Relaxed structures from a DFT study of the reaction Mg(C5H5)2(g) → MgC5H5* + C5H5* (dissociative adsorption; MgC5H5 goes to the Al atom and C5H5 to the N atom) at two top atoms that face each other across a trough (bare Al and bare N) on clean AlN(10-10)

They can include metastable forms and reference structures, such as a clean host or a free molecule. Learned potentials proposed many of the starting structures, and made any amorphous part.

A slab (Al48C10H26MgN48), relaxed in r2SCAN+rVV10 with the first 48 atoms held:
133
Lattice="12.4152 0 0 0 9.9456 0 0 0 25" pbc="T T F"
H 0 4.48 6
H 3.104 4.48 6
H 6.208 4.48 6
H 9.311 4.48 6
H 0 9.453 6
H 3.104 9.453 6
H 6.208 9.453 6
H 9.311 9.453 6
H 0 2.213 6.542
H 3.104 2.213 6.542
H 6.208 2.213 6.542
H 9.311 2.213 6.542
H 0 7.186 6.542
H 3.104 7.186 6.542
H 6.208 7.186 6.542
H 9.311 7.186 6.542
Al 0 0 7.501
Al 3.104 0 7.501
Al 6.208 0 7.501
Al 9.311 0 7.501
N 0 1.898 7.501
N 3.104 1.898 7.501
N 6.208 1.898 7.501
N 9.311 1.898 7.501
Al 0 4.973 7.501
Al 3.104 4.973 7.501
Al 6.208 4.973 7.501
Al 9.311 4.973 7.501
N 0 6.871 7.501
N 3.104 6.871 7.501
N 6.208 6.871 7.501
N 9.311 6.871 7.501
Al 1.552 2.486 8.397
Al 4.656 2.486 8.397
Al 7.76 2.486 8.397
Al 10.863 2.486 8.397
N 1.552 4.385 8.397
N 4.656 4.385 8.397
N 7.76 4.385 8.397
N 10.863 4.385 8.397
Al 1.552 7.459 8.397
Al 4.656 7.459 8.397
Al 7.76 7.459 8.397
Al 10.863 7.459 8.397
N 1.552 9.357 8.397
N 4.656 9.357 8.397
N 7.76 9.357 8.397
N 10.863 9.357 8.397
N 1.541 1.874 10.16
N 4.667 1.874 10.16
N 7.755 1.882 10.186
N 10.868 1.882 10.186
Al 7.752 4.938 10.215
Al 10.87 4.938 10.215
Al 1.54 4.95 10.179
Al 4.667 4.95 10.179
N 1.553 6.848 10.18
N 4.655 6.847 10.18
N 7.749 6.848 10.196
N 10.874 6.848 10.196
Al 1.542 9.909 10.181
Al 4.665 9.909 10.181
Al 7.761 9.91 10.194
Al 10.861 9.91 10.194
Al 3.104 2.472 11.005
Al 9.311 2.481 11.049
N 3.104 4.363 11.03
N 3.104 9.329 11.023
Al 0.014 2.484 11.059
Al 6.194 2.484 11.06
N 0.02 4.373 11.128
N 6.187 4.373 11.128
N 9.311 4.366 11.112
Al 0.024 7.448 11.087
Al 6.183 7.448 11.088
Al 3.104 7.458 11.066
Al 9.311 7.451 11.055
N 6.215 9.335 11.075
N 9.311 9.34 11.093
N 12.408 9.336 11.075
N 3.104 1.85 12.756
Al 3.104 4.953 12.797
Al 3.104 9.9 12.831
N 0.011 1.868 12.893
N 6.197 1.868 12.893
N 9.311 1.856 12.889
N 3.104 6.835 12.88
N 9.311 6.824 12.901
Al 0.002 9.901 12.923
Al 6.206 9.9 12.922
Al 0.044 4.921 13.013
Al 6.163 4.921 13.013
Al 9.311 4.925 12.989
N 0.047 6.824 12.951
N 6.16 6.824 12.951
Al 9.311 9.894 12.963
Al 7.753 2.593 13.523
Al 10.87 2.593 13.523
Al 7.743 7.56 13.53
Al 10.88 7.561 13.53
Al 1.603 2.486 13.601
Al 4.606 2.485 13.605
N 4.644 9.363 13.649
Al 1.6 7.578 13.714
Al 4.607 7.577 13.716
N 7.75 9.315 13.726
N 10.872 9.315 13.726
N 1.564 9.364 13.65
N 1.649 4.305 13.79
N 4.558 4.305 13.789
N 7.74 4.342 13.762
N 10.883 4.343 13.762
H 4.413 0.933 15.179
H 1.802 0.95 15.194
Mg 3.105 4.278 15.327
H 3.099 9.15 15.539
C 2.391 1.744 15.693
C 3.841 1.736 15.684
C 3.103 8.133 15.872
C 1.959 7.347 16.103
C 4.255 7.353 16.093
H 0.949 7.738 16.19
H 5.262 7.752 16.176
C 2.415 6.113 16.667
C 3.811 6.117 16.661
C 1.983 2.512 16.803
C 4.27 2.499 16.789
H 0.959 2.709 17.09
H 5.299 2.687 17.063
H 1.765 5.351 17.083
H 4.469 5.358 17.068
C 3.134 3 17.458
H 3.142 3.634 18.333

A slab (Al48C10H26MgN48), relaxed in r2SCAN+rVV10 with the first 48 atoms held:
133
Lattice="12.4152 0 0 0 9.9456 0 0 0 25" pbc="T T F"
H 0 4.48 6
H 3.104 4.48 6
H 6.208 4.48 6
H 9.311 4.48 6
H 0 9.453 6
H 3.104 9.453 6
H 6.208 9.453 6
H 9.311 9.453 6
H 0 2.213 6.542
H 3.104 2.213 6.542
H 6.208 2.213 6.542
H 9.311 2.213 6.542
H 0 7.186 6.542
H 3.104 7.186 6.542
H 6.208 7.186 6.542
H 9.311 7.186 6.542
Al 0 0 7.501
Al 3.104 0 7.501
Al 6.208 0 7.501
Al 9.311 0 7.501
N 0 1.898 7.501
N 3.104 1.898 7.501
N 6.208 1.898 7.501
N 9.311 1.898 7.501
Al 0 4.973 7.501
Al 3.104 4.973 7.501
Al 6.208 4.973 7.501
Al 9.311 4.973 7.501
N 0 6.871 7.501
N 3.104 6.871 7.501
N 6.208 6.871 7.501
N 9.311 6.871 7.501
Al 1.552 2.486 8.397
Al 4.656 2.486 8.397
Al 7.76 2.486 8.397
Al 10.863 2.486 8.397
N 1.552 4.385 8.397
N 4.656 4.385 8.397
N 7.76 4.385 8.397
N 10.863 4.385 8.397
Al 1.552 7.459 8.397
Al 4.656 7.459 8.397
Al 7.76 7.459 8.397
Al 10.863 7.459 8.397
N 1.552 9.357 8.397
N 4.656 9.357 8.397
N 7.76 9.357 8.397
N 10.863 9.357 8.397
N 1.539 1.871 10.161
N 4.655 1.878 10.172
N 7.757 1.882 10.183
N 10.869 1.884 10.186
Al 1.544 4.946 10.182
Al 4.667 4.946 10.181
Al 7.753 4.939 10.215
Al 10.872 4.931 10.215
N 1.56 6.849 10.181
N 4.661 6.845 10.171
N 7.752 6.848 10.189
N 10.867 6.843 10.185
Al 1.543 9.91 10.182
Al 4.661 9.914 10.187
Al 7.76 9.91 10.194
Al 10.861 9.915 10.195
Al 3.083 2.463 11.032
Al 6.198 2.486 11.048
Al 9.313 2.481 11.05
N 3.105 4.354 11.041
N 3.099 9.341 11.043
Al 0.018 2.48 11.072
N 0.026 4.369 11.129
N 6.186 4.371 11.13
N 9.312 4.366 11.11
Al 0.008 7.447 11.054
Al 3.126 7.466 11.052
Al 6.19 7.451 11.079
Al 9.31 7.451 11.051
N 6.212 9.34 11.074
N 9.312 9.339 11.091
N 12.41 9.334 11.077
N 3.063 1.87 12.817
Al 3.104 4.934 12.809
N 0.016 1.873 12.891
N 6.197 1.876 12.883
N 9.307 1.856 12.888
N 0.021 6.806 12.904
N 3.143 6.822 12.863
N 6.178 6.83 12.911
N 9.315 6.826 12.897
Al 0.002 9.905 12.93
Al 3.099 9.911 12.878
Al 6.194 9.905 12.928
Al 0.048 4.905 13.015
Al 6.176 4.937 13.016
Al 9.316 4.925 12.989
Al 9.307 9.896 12.963
Al 4.606 2.519 13.533
Al 7.753 2.597 13.525
Al 10.87 2.585 13.523
Al 1.59 7.556 13.512
Al 7.745 7.563 13.521
Al 10.878 7.564 13.526
Al 4.652 7.58 13.741
N 1.559 9.304 13.668
N 7.745 9.318 13.723
N 10.872 9.317 13.722
N 4.635 9.377 13.658
Al 1.563 2.496 13.753
N 4.568 4.313 13.82
N 7.746 4.347 13.762
N 10.884 4.336 13.759
N 1.66 4.352 13.837
H 1.041 0.795 15.374
Mg 3.135 4.538 15.421
H 3.671 0.852 15.532
C 1.586 1.662 15.74
H 5.558 8.259 15.688
H 2.895 8.442 15.795
C 3.009 1.608 15.95
C 4.893 7.427 15.91
C 3.483 7.591 16.12
C 1.075 2.661 16.621
C 5.296 6.264 16.621
H 0.035 2.941 16.723
H 6.305 5.883 16.689
C 3.346 2.59 16.88
C 3.032 6.514 16.889
C 4.176 5.714 17.232
H 4.338 2.757 17.278
C 2.139 3.247 17.294
H 2.028 6.397 17.277
H 4.184 4.883 17.919
H 2.06 4.017 18.048

A slab (Al48C10H26MgN48), relaxed in r2SCAN+rVV10 with the first 48 atoms held:
133
Lattice="12.4152 0 0 0 9.9456 0 0 0 25" pbc="T T F"
H 0 4.48 6
H 3.104 4.48 6
H 6.208 4.48 6
H 9.311 4.48 6
H 0 9.453 6
H 3.104 9.453 6
H 6.208 9.453 6
H 9.311 9.453 6
H 0 2.213 6.542
H 3.104 2.213 6.542
H 6.208 2.213 6.542
H 9.311 2.213 6.542
H 0 7.186 6.542
H 3.104 7.186 6.542
H 6.208 7.186 6.542
H 9.311 7.186 6.542
Al 0 0 7.501
Al 3.104 0 7.501
Al 6.208 0 7.501
Al 9.311 0 7.501
N 0 1.898 7.501
N 3.104 1.898 7.501
N 6.208 1.898 7.501
N 9.311 1.898 7.501
Al 0 4.973 7.501
Al 3.104 4.973 7.501
Al 6.208 4.973 7.501
Al 9.311 4.973 7.501
N 0 6.871 7.501
N 3.104 6.871 7.501
N 6.208 6.871 7.501
N 9.311 6.871 7.501
Al 1.552 2.486 8.397
Al 4.656 2.486 8.397
Al 7.76 2.486 8.397
Al 10.863 2.486 8.397
N 1.552 4.385 8.397
N 4.656 4.385 8.397
N 7.76 4.385 8.397
N 10.863 4.385 8.397
Al 1.552 7.459 8.397
Al 4.656 7.459 8.397
Al 7.76 7.459 8.397
Al 10.863 7.459 8.397
N 1.552 9.357 8.397
N 4.656 9.357 8.397
N 7.76 9.357 8.397
N 10.863 9.357 8.397
N 1.54 1.871 10.161
N 4.655 1.878 10.172
N 7.757 1.882 10.182
N 10.869 1.884 10.186
Al 1.544 4.946 10.182
Al 4.666 4.946 10.181
Al 7.753 4.939 10.215
Al 10.872 4.931 10.215
N 1.56 6.849 10.181
N 4.661 6.846 10.171
N 7.752 6.848 10.189
N 10.867 6.843 10.185
Al 1.544 9.91 10.182
Al 4.661 9.914 10.187
Al 7.76 9.909 10.195
Al 10.861 9.915 10.195
Al 3.083 2.463 11.033
Al 6.198 2.485 11.048
Al 9.312 2.482 11.05
N 3.105 4.354 11.041
N 3.1 9.342 11.044
Al 0.018 2.48 11.072
N 0.025 4.369 11.128
N 6.186 4.372 11.13
N 9.311 4.367 11.11
Al 0.008 7.447 11.054
Al 3.126 7.466 11.052
Al 6.19 7.452 11.079
Al 9.31 7.451 11.051
N 6.212 9.34 11.075
N 9.312 9.339 11.09
N 12.41 9.334 11.077
N 3.064 1.87 12.82
Al 3.103 4.934 12.81
N 0.015 1.873 12.889
N 6.197 1.876 12.882
N 9.307 1.857 12.887
N 0.021 6.806 12.904
N 3.142 6.822 12.864
N 6.178 6.83 12.911
N 9.315 6.826 12.896
Al 0.002 9.906 12.929
Al 3.101 9.911 12.88
Al 6.193 9.905 12.929
Al 0.047 4.906 13.014
Al 6.176 4.937 13.016
Al 9.316 4.925 12.988
Al 9.308 9.897 12.962
Al 4.607 2.522 13.53
Al 7.753 2.598 13.525
Al 10.87 2.585 13.522
Al 1.589 7.557 13.512
Al 7.745 7.564 13.519
Al 10.878 7.565 13.525
Al 4.653 7.578 13.742
N 1.559 9.306 13.668
N 7.745 9.319 13.72
N 10.872 9.318 13.721
N 4.635 9.375 13.662
Al 1.561 2.494 13.754
N 4.567 4.313 13.821
N 7.746 4.347 13.762
N 10.883 4.336 13.759
N 1.659 4.351 13.835
H 1.019 0.795 15.375
Mg 3.124 4.538 15.422
H 3.648 0.861 15.562
C 1.559 1.666 15.742
H 5.578 8.232 15.694
H 2.914 8.454 15.775
C 4.897 7.413 15.915
C 2.979 1.616 15.969
C 3.488 7.597 16.108
C 1.036 2.672 16.607
C 5.277 6.249 16.638
H 12.411 2.955 16.693
H 6.279 5.852 16.722
C 3.304 2.606 16.896
C 3.014 6.53 16.877
C 4.142 5.718 17.238
H 2.003 6.423 17.248
H 4.289 2.777 17.307
C 2.091 3.265 17.289
H 4.132 4.894 17.934
H 2.002 4.044 18.033

A slab (Al48C10H26MgN48), relaxed in r2SCAN+rVV10 with the first 48 atoms held:
133
Lattice="12.4152 0 0 0 9.9456 0 0 0 25" pbc="T T F"
H 0 4.48 6
H 3.104 4.48 6
H 6.208 4.48 6
H 9.311 4.48 6
H 0 9.453 6
H 3.104 9.453 6
H 6.208 9.453 6
H 9.311 9.453 6
H 0 2.213 6.542
H 3.104 2.213 6.542
H 6.208 2.213 6.542
H 9.311 2.213 6.542
H 0 7.186 6.542
H 3.104 7.186 6.542
H 6.208 7.186 6.542
H 9.311 7.186 6.542
Al 0 0 7.501
Al 3.104 0 7.501
Al 6.208 0 7.501
Al 9.311 0 7.501
N 0 1.898 7.501
N 3.104 1.898 7.501
N 6.208 1.898 7.501
N 9.311 1.898 7.501
Al 0 4.973 7.501
Al 3.104 4.973 7.501
Al 6.208 4.973 7.501
Al 9.311 4.973 7.501
N 0 6.871 7.501
N 3.104 6.871 7.501
N 6.208 6.871 7.501
N 9.311 6.871 7.501
Al 1.552 2.486 8.397
Al 4.656 2.486 8.397
Al 7.76 2.486 8.397
Al 10.863 2.486 8.397
N 1.552 4.385 8.397
N 4.656 4.385 8.397
N 7.76 4.385 8.397
N 10.863 4.385 8.397
Al 1.552 7.459 8.397
Al 4.656 7.459 8.397
Al 7.76 7.459 8.397
Al 10.863 7.459 8.397
N 1.552 9.357 8.397
N 4.656 9.357 8.397
N 7.76 9.357 8.397
N 10.863 9.357 8.397
N 1.563 1.878 10.195
N 4.647 1.876 10.158
N 7.766 1.869 10.158
N 10.853 1.884 10.196
Al 1.555 4.937 10.207
Al 4.643 4.941 10.174
Al 7.774 4.947 10.175
Al 10.856 4.929 10.21
N 4.648 6.843 10.167
N 10.861 6.846 10.181
N 1.564 6.853 10.19
N 7.755 6.855 10.18
Al 1.559 9.911 10.204
Al 4.654 9.924 10.181
Al 7.76 9.913 10.191
Al 10.861 9.918 10.2
Al 6.211 2.472 11.017
N 6.211 4.365 11.015
Al 0.002 7.452 11.048
Al 6.183 7.454 11.043
Al 9.309 7.458 11.049
Al 0 2.48 11.062
Al 3.129 2.482 11.08
Al 9.281 2.475 11.088
N 0 4.366 11.1
N 3.116 4.369 11.105
N 9.293 4.365 11.111
Al 3.128 7.441 11.083
N 0.002 9.341 11.091
N 3.13 9.336 11.113
N 6.188 9.324 11.07
N 9.308 9.346 11.096
N 6.207 1.822 12.749
Al 6.209 4.967 12.778
N 0.001 1.861 12.908
N 3.15 1.861 12.922
N 9.256 1.882 12.938
N 3.134 6.843 12.911
N 9.304 6.814 12.884
N 12.411 6.822 12.887
N 6.174 6.86 12.854
Al 3.088 9.912 12.932
Al 6.241 9.906 12.876
Al 3.135 4.928 12.969
Al 9.274 4.908 12.984
Al 12.412 4.918 12.975
Al 9.301 9.921 12.973
Al 12.41 9.902 12.962
Al 1.578 2.594 13.54
Al 10.839 2.589 13.549
Al 1.558 7.552 13.514
Al 7.743 7.552 13.495
Al 10.855 7.563 13.521
Al 4.761 2.529 13.698
Al 7.64 2.521 13.741
N 1.572 4.349 13.736
N 10.845 4.344 13.744
N 4.739 4.368 13.706
N 1.557 9.305 13.713
N 7.745 9.3 13.708
N 10.856 9.314 13.728
N 7.664 4.382 13.761
Al 4.665 7.393 13.855
N 4.675 9.33 13.868
H 4.992 1.188 15.115
C 4.724 0.003 15.218
Mg 6.119 4.214 15.341
H 2.507 0.191 15.711
C 4.606 6.88 15.889
H 6.864 9.648 15.865
C 3.518 0.131 16.088
H 2.719 5.652 16.096
H 4.191 7.884 16.08
C 5.836 9.741 16.179
C 3.759 5.794 16.361
C 5.907 6.626 16.503
H 6.751 7.301 16.468
C 4.489 4.946 17.155
C 5.838 5.464 17.25
C 5.365 0.035 17.43
C 3.938 0.234 17.378
H 4.131 4.044 17.633
H 6.63 5.062 17.871
H 3.306 0.429 18.233
H 5.964 0.081 18.329

A slab (Al48C10H26MgN48), relaxed in r2SCAN+rVV10 with the first 48 atoms held:
133
Lattice="12.4152 0 0 0 9.9456 0 0 0 25" pbc="T T F"
H 0 4.48 6
H 3.104 4.48 6
H 6.208 4.48 6
H 9.311 4.48 6
H 0 9.453 6
H 3.104 9.453 6
H 6.208 9.453 6
H 9.311 9.453 6
H 0 2.213 6.542
H 3.104 2.213 6.542
H 6.208 2.213 6.542
H 9.311 2.213 6.542
H 0 7.186 6.542
H 3.104 7.186 6.542
H 6.208 7.186 6.542
H 9.311 7.186 6.542
Al 0 0 7.501
Al 3.104 0 7.501
Al 6.208 0 7.501
Al 9.311 0 7.501
N 0 1.898 7.501
N 3.104 1.898 7.501
N 6.208 1.898 7.501
N 9.311 1.898 7.501
Al 0 4.973 7.501
Al 3.104 4.973 7.501
Al 6.208 4.973 7.501
Al 9.311 4.973 7.501
N 0 6.871 7.501
N 3.104 6.871 7.501
N 6.208 6.871 7.501
N 9.311 6.871 7.501
Al 1.552 2.486 8.397
Al 4.656 2.486 8.397
Al 7.76 2.486 8.397
Al 10.863 2.486 8.397
N 1.552 4.385 8.397
N 4.656 4.385 8.397
N 7.76 4.385 8.397
N 10.863 4.385 8.397
Al 1.552 7.459 8.397
Al 4.656 7.459 8.397
Al 7.76 7.459 8.397
Al 10.863 7.459 8.397
N 1.552 9.357 8.397
N 4.656 9.357 8.397
N 7.76 9.357 8.397
N 10.863 9.357 8.397
N 1.562 1.877 10.191
N 4.65 1.877 10.162
N 7.763 1.869 10.162
N 10.854 1.884 10.192
Al 1.555 4.937 10.206
Al 4.644 4.941 10.173
Al 7.774 4.946 10.174
Al 10.857 4.929 10.209
N 4.65 6.843 10.167
N 10.862 6.845 10.181
N 1.564 6.853 10.191
N 7.754 6.855 10.18
Al 1.558 9.91 10.202
Al 4.654 9.925 10.182
Al 7.76 9.914 10.193
Al 10.86 9.918 10.199
Al 6.212 2.468 11.034
N 6.212 4.36 11.012
Al 0.002 7.452 11.047
Al 6.184 7.459 11.044
Al 9.309 7.457 11.048
Al -0.001 2.479 11.059
Al 3.126 2.483 11.072
Al 9.283 2.475 11.084
N 0.001 4.365 11.1
N 3.116 4.371 11.105
N 9.293 4.365 11.109
Al 3.129 7.44 11.083
N 0.002 9.341 11.089
N 3.13 9.334 11.11
N 6.186 9.332 11.079
N 9.308 9.344 11.093
N 6.208 1.834 12.786
Al 6.212 4.964 12.769
N 0.001 1.86 12.905
N 3.136 1.858 12.906
N 9.268 1.879 12.922
N 3.137 6.842 12.915
N 9.305 6.812 12.882
N 12.412 6.82 12.885
N 6.176 6.859 12.85
Al 3.084 9.91 12.928
Al 6.241 9.912 12.891
Al 3.136 4.929 12.968
Al 9.275 4.908 12.982
Al 12.412 4.917 12.975
Al 9.303 9.919 12.969
Al 12.408 9.901 12.959
Al 1.573 2.594 13.537
Al 10.841 2.588 13.546
Al 7.745 7.549 13.495
Al 1.558 7.55 13.514
Al 10.855 7.561 13.52
Al 4.728 2.531 13.692
N 1.573 4.349 13.737
N 10.846 4.344 13.743
N 4.743 4.368 13.704
N 1.554 9.304 13.708
N 7.749 9.296 13.706
N 10.857 9.312 13.726
Al 7.676 2.516 13.759
N 7.664 4.384 13.759
Al 4.672 7.393 13.853
N 4.669 9.328 13.873
H 4.836 1.194 15.12
C 4.689 9.936 15.231
Mg 6.138 4.257 15.321
H 2.474 0.028 15.753
H 6.857 9.767 15.844
C 4.663 6.871 15.889
C 3.49 0.009 16.119
H 2.821 5.591 16.149
H 4.215 7.864 16.071
C 5.829 9.797 16.172
C 3.861 5.766 16.391
H 6.807 7.364 16.411
C 5.984 6.665 16.476
C 4.634 4.95 17.182
C 5.969 5.51 17.24
C 5.36 0.023 17.436
C 3.922 0.116 17.406
H 4.311 4.049 17.685
H 6.789 5.135 17.841
H 5.967 0.086 18.328
H 3.29 0.248 18.274
